[PBE+D3(BJ)] trigonal SnPtS₄ (P3̄m1), bismuth-on-tin substitution (Bi_Sn), doped at 1 in 4, biaxially strained by +2% in the (0001) plane: substitution energy = 1.2 eV
[PBE+D3] monoclinic Sb₄SSe₃I₄ (Pm), phosphorus-on-selenium substitution (P_Se) (site 2 of 3), 1/6 substitution (remark: doubtful: it includes the strain energy of another functional's geometry): substitution energy = 1.6 eV
[DFT-LDA] orthorhombic Sn₃GeO₈ (Immm), fluorine-on-oxygen substitution (F_O) (site 1 of 3), 1/16 substitution (remark: doubtful: it includes the strain energy of another functional's geometry): substitution energy = 0.3 eV
[PET-OMAD-S (machine-learned potential)] rock-salt SnSb (Fm-3m), Mg substituting for Sn, 1 in 16: substitution energy = -0.2 eV
[revPBE] CoNi3Si8 (Cmmm), Li substituting for Ni (site 1 of 2), 1 in 6 (remark: doubtful: it includes the strain energy of another functional's geometry): substitution energy = 2.5 eV
[SevenNet-l3i5 (machine-learned potential)] monoclinic ScTaO₄ (C2/c), titanium-on-scandium substitution (Ti_Sc), 1/4 substitution: substitution energy = 2.2 eV
[DFT (PBEsol)] Cu2ZnSnS4 (I-42m), As substituting for S, 1 in 16: substitution energy = 1.3 eV
[optB88-vdW] Ta5AuS (F-43m), P substituting for S, 1 in 4 (remark: doubtful: it includes the strain energy of another functional's geometry): substitution energy = 0.4 eV
[DFT (PBE)] cubic LiPtGa₂ (Fm3̄m), tin-on-gallium substitution (Sn_Ga), 1/16 substitution (remark: doubtful: it includes the strain energy of another functional's geometry): substitution energy = 0.7 eV
[PET-OMat-S (machine-learned potential)] orthorhombic SnGeO₄ (Pmn2₁), aluminum-on-germanium substitution (Al_Ge), 1/4 substitution: substitution energy = -1.9 eV
[DFT (PBE)] Rb2MoAgCl6 (Fm-3m), Se substituting for Cl, 1 in 18 (remark: doubtful: it includes the strain energy of another functional's geometry): substitution energy = 1.7 eV
[optB88-vdW] rhombohedral Pb₂SSe (R3̄m), chlorine-on-selenium substitution (Cl_Se), 1/7 substitution (remark: doubtful): substitution energy = -1.0 eV
[DFT (PBE)] TaS2, P substituting for S in a sheet, 1 in 24: substitution energy = 1.9 eV
[DFT (r2SCAN)] orthorhombic HfPN₃ (Amm2), silicon-on-phosphorus substitution (Si_P), 1/6 substitution: substitution energy = -0.3 eV
[DFT (r2SCAN)] ZrTiP₂Cl₂, bismuth-on-titanium substitution (Bi_Ti) in a sheet, 1/6 substitution: substitution energy = 3.0 eV
[PET-MAD-S 1.6 (machine-learned potential)] Ta3CN2 (R32), Ti substituting for Ta, 1 in 12: substitution energy = -0.5 eV
[PBE+D3] CuPt-ordered In2PAs (R3m), Sn substituting for In (next to 3 As and 1 P), 1 in 14 (remark: doubtful: it includes the strain energy of another functional's geometry): substitution energy = 0.4 eV
[SevenNet-0 (machine-learned potential)] hexagonal TiN (P6₃/mmc), carbon-on-nitrogen substitution (C_N), 1/18 substitution: substitution energy = 1.7 eV
[DFT (PBEsol)] monoclinic PdNiSi (Cm), arsenic-on-silicon substitution (As_Si) (next to 4 Ni and 5 Pd), 1/9 substitution: substitution energy = 1.1 eV
[PET-OMAD-S (machine-learned potential)] trigonal NbWSe₃Te (P3m1), arsenic-on-selenium substitution (As_Se) (site 3 of 3), doped at 1 in 12, biaxially strained by -1% in the (0001) plane (remark: doubtful: it includes the strain energy of another functional's geometry): substitution energy = 1.1 eV
[DFT (PBE)] tetragonal Ta₂AgAl₅ (P4/mmm), platinum-on-silver substitution (Pt_Ag), 1/4 substitution: substitution energy = -2.1 eV
[DFT (PBEsol)] SnSi2CGe2 (P1), P substituting for C (3-fold site), 1 in 6: substitution energy = -2.5 eV
[DFT-LDA] rhombohedral ZrSiC₂ (R3m), indium-on-silicon substitution (In_Si), 1/7 substitution (remark: doubtful: it includes the strain energy of another functional's geometry): substitution energy = 1.9 eV
[PET-MAD-S 1.6 (machine-learned potential)] cubic MgIn₃ (Pm3̄m), lithium-on-magnesium substitution (Li_Mg), 1/8 substitution: substitution energy = -0.5 eV
[PET-MAD-S 1.6+D3(BJ) (machine-learned potential)] trigonal WMoS₃Te (P3m1), selenium-on-sulfur substitution (Se_S) (site 1 of 3), 1/12 substitution: substitution energy = 0.5 eV
[PET-MAD-S 1.6 (machine-learned potential)] tetragonal Sn₂Si₃Ge₅ (I4̄m2), aluminum-on-silicon substitution (Al_Si) (site 1 of 2), 1/9 substitution: substitution energy = -0.1 eV
[DFT-LDA] trigonal Pb₃S₂Se (P3̄m1), bismuth-on-selenium substitution (Bi_Se), 1/4 substitution (remark: doubtful): substitution energy = 2.0 eV
[r2SCAN+rVV10] CoAl3 (Pm-3m), Pb substituting for Al, 1 in 24 (remark: doubtful: it includes the strain energy of another functional's geometry): substitution energy = 3.0 eV
[DFT (PBE)] VMo3N4 (P-3m1), Ti substituting for V, 1 in 4: substitution energy = -1.0 eV
[DFT (r2SCAN)] orthorhombic RuWO₅ (Pmma), tantalum-on-tungsten substitution (Ta_W), 1/4 substitution (remark: doubtful): substitution energy = -2.5 eV
[MACE-MPA-0 (machine-learned potential)] wurtzite GaN, zinc-on-gallium substitution (Zn_Ga), 1/18 substitution: substitution energy = 1.1 eV
[DFT (PBE)] trigonal TiTaNb₂C₂ (P3m1), hafnium-on-tantalum substitution (Hf_Ta), 1/4 substitution (remark: doubtful: it includes the strain energy of another functional's geometry): substitution energy = 0.0 eV